DFT results

| crystal | case | functional | result |
|---|---|---|---|
| gaseous Pt(MeCp)HMe2 | - | PBE0-D3(BJ) | shortest Pt–C bond distance between the central atom and a ligand 2.057 Å; upper end of the range of central Pt to ligand C distances 2.325 Å; r(Pt-H) between the central atom and the ligand 1.541 Å; IAO partial charge of the central Pt atom 0.92 e; Bader partial charge on the Pt centre 0.44 e |
| gaseous Pt(CO)2(SMe2)⁻ | doublet, anion of: dicarbonyl(dimethyl sulfide)platinum | ωB97X-D3(BJ) | length of the shortest bond between central Pt and ligand C 1.880 Å; longest centre–ligand distance r_max(Pt–C) 1.887 Å; interatomic distance d(Pt-S) 2.406 Å; θ(C–Pt–C) 141 deg; minimum C-Pt-S angle 106 deg; maximum C-Pt-S angle 113 deg |
| gaseous Pt(cod)⁻ | doublet, anion of: (1,5-cyclooctadiene)platinum | ωB97X-D3(BJ) | length of the shortest bond between central Pt and ligand C 2.060 Å; longest centre–ligand distance r_max(Pt–C) 4.397 Å |
| gaseous Pt(MeCp)Me2⁺ | singlet, cation of: dimethyl(methylcyclopentadienyl)platinum | ωB97X-D3(BJ) | length of the shortest bond between central Pt and ligand C 2.031 Å; longest centre–ligand distance r_max(Pt–C) 2.328 Å; θ(C–Pt–C) 86 deg; smallest C-Pt-MeCp angle 134 degrees; largest C-Pt-MeCp angle 135 degrees |
| gaseous Pt(MeCp)Me3 | name: trimethyl(methylcyclopentadienyl)platinum | ωB97X-D3(BJ) | length of the shortest bond between central Pt and ligand C 2.049 Å; longest centre–ligand distance r_max(Pt–C) 2.328 Å; θ(C–Pt–C) 86 deg; smallest C-Pt-MeCp angle 127 degrees; largest C-Pt-MeCp angle 129 degrees |
| gaseous Pt(CO)2(CNMe)⁻ | doublet, anion of: dicarbonyl(methyl isocyanide)platinum | ωB97X-D3(BJ) | length of the shortest bond between central Pt and ligand C 1.894 Å; longest centre–ligand distance r_max(Pt–C) 1.953 Å; C-Pt-C bond angle (min.) 118 deg; widest angle at platinum between two Pt–C bonds 124 deg |
| gaseous PtMe2(cod) | name: (1,5-cyclooctadiene)dimethylplatinum | ωB97X-D3(BJ) | length of the shortest bond between central Pt and ligand C 2.058 Å; longest centre–ligand distance r_max(Pt–C) 2.234 Å; θ(C–Pt–C) 86 deg; C-Pt-cod angle 137 degrees |